Calculated properties

crystal & case & theory & remark & result \\
\hline
SiH3(NiPr2) adsorbed on bare Mo(110) & coverage 0.89 per nm², reacted: split into SiC6H16N (on Mo) and H (on Mo), 1 Si-H bond opened & r²SCAN+rVV10 & this method missed its lab check; other products may be lower & energy change on reactive adsorption of the gas-phase molecule (negative if exothermic) -3.79 eV \\
gas-phase dissociative ionization e⁻ + ZrEtCl → ZrEt + Cl⁺ + 2 e⁻ & - & ωB97M-V//ωB97X-D3(BJ) & not checked against measurements; a ground state's spin is unsure & 0 K thermochemical threshold energy 18.25 eV \\